Computed values

PBE+SOC predicts that a freestanding sheet of SnPb2Ge3Se6 (remark: doubtful: it includes the strain energy of another functional's geometry) has an energy of mixing from SnGeSe2 and PbGeSe2 as such sheets of -0.241 meV/atom.
DFT-HSE06 predicts that a sheet of Sn2PbGe3Se6 (remark: doubtful: it includes the strain energy of another functional's geometry) has an energy of mixing from SnGeSe2 and PbGeSe2 as such sheets of -0.375 meV/atom.